[DFT (r2SCAN)] a-InGaZnO4, O atom (bonded to 3 In and 1 Ga; 3.08 Å from the defect) at interstitial H (charge -1; as H on metal; nearest metals Zn at 1.7 Å, Ga at 1.9 Å, In at 3.0 Å, In at 3.3 Å and Zn at 3.4 Å) (remark: such values missed their lab check; a learned potential made the glass; usually not the lowest form at this charge; the sign means little, as η is near 1): ¹⁷O quadrupole coupling C_Q (eQV_zz/h) = 2.69 MHz, quadrupole asymmetry parameter η = 0.96